Calculated properties

DFT (PBEsol) run on Zr4In2CN (space group P-3m1), on the lattice of Ti4In2CN finished: mean distance to the nearest neighbour = 2.338 Å, mean distance from the Zr site to its 3 nearest neighbours = 2.161 Å